Simulation summary

## intermetallic Ti₃MnCo₂ [P4/mmm]
r²SCAN results
DOS at the Fermi level: 0.44 per eV per atom

## intermetallic RhIn₃ [Cmcm]
r²SCAN results
minimum rhodium–indium bond distance d_min: 2.75 Å

## KLaSiS₄ [P2₁]
r²SCAN+rVV10 results
E(VB) − E(VB−1): 0.15 eV

## MgHf₂MnIr₂Al₂ [P4̄m2]
r²SCAN results
ρ × λ (worst axis): 125 ×10⁻¹⁶ Ω m²